Computed values

r2SCAN run on Au2Hf2In in P4_2/mnm finished: lattice parameter a = 7.546 Å, c-axis lattice parameter = 6.983 Å